crystal & system & method & remark & isotropic ⁶⁹Ga hyperfine coupling a [MHz] & axial ⁶⁹Ga hyperfine coupling b (A∥ = a + 2b) [MHz] \\
\hline
wurtzite GaN & As substituting for N complexed with Fe substituting for Ga, charge 0, spin 5/2, about C3v symmetry, nucleus: Ga with 3 N at 1.93 to 1.94 Å and 1 As at 2.27 Å, 3.8 Å from the atom with the most spin, mean of 3 alike & PBEsol on HSE06 geometries & the isotropic part lacks core polarization & 10.6 & 2.10 \\